Q: What does r2SCAN meta-GGA give for Bi substituted at the Ni position in non-crystalline Ni60Nb40 (mean of the per-site values) (remark: this method missed its lab check; a learned potential made the glass; only 1 site gave a value; sites were chosen for an easy hop of the host's atom)?
A: The activation energy of the vacancy hop relative to Ni's own (barrier difference less binding) is -0.61 eV.

Task: estimate the PBEsol on r2SCAN geometries result for Pd on Ni's site in amorphous Ni50Ta50 (mean over sites) (remark: the same calculation in r2SCAN missed its lab check; a learned potential made the glass; only 2 sites gave a value; sites were chosen for an easy hop of the host's atom).
Answer: activation energy of the vacancy hop relative to Ni's own (barrier difference less binding) -0.16 eV